First-principles data

RPBE against the same mixture relaxed again run on Y3Ni4Zn2 [Amm2], compare: mixture finished: RPBE reaction energy for formation from the competing phases = 36 meV/atom
RPBE against the same mixture relaxed again run on phoenicochroite (basic lead chromate), compare: mixture finished: RPBE reaction energy for formation from the competing phases = -416 meV/atom